DFT results

| compound | case | method | remark | result |
|---|---|---|---|---|
| oxygen vacancy with incorporated nitrogen near the interface between amorphous HfO2 and the amorphous In3GaZn2O8 beneath it | 0.5 Å into the amorphous In3GaZn2O8 from interface 1 | HSE06 | one site in one model; a lower structure may be missing; the passivant doesn't stay bonded at the defect; includes a wider rearrangement of the stack; not checked against measurements | N binding energy with E_F at the valence band edge of a-In3GaZn2O8 (free-atom reference, positive = bound) 8.04 eV; binding energy E_b referenced to an isolated N atom, positive for a bound state, for the Fermi level at the middle of the amorphous In3GaZn2O8 band gap 4.64 eV |
| (V_O + N) near the interface of amorphous SiO2 with overlying monoclinic HfO2(001) | 0.5 Å into the monoclinic HfO2 from interface 2 | r2SCAN | one site in one model; not checked against measurements | energy released on binding a free N atom, with the defect in charge state 0 both before and after 6.04 eV; energy released on binding a free N atom, with the defect in charge state -1 both before and after 8.96 eV; binding energy (positive if bound) relative to a free N atom (Fermi level at the CBM of monoclinic HfO2) 8.96 eV |